Simulation summary

Task: estimate the vdW-DF3-opt1 result for dimolybdenum nitride (R-3m) (remark: without LO-TO splitting).
Answer: highest zone-center phonon 626 cm⁻¹

Q: What does MACE-MPA-0+D3(BJ) (machine-learned potential) give for stannite-type HgCu2GeS4 ([001]–[110] shear strain: +3.38%) (remark: without LO-TO splitting)?
A: The highest zone-center phonon is 353 cm⁻¹.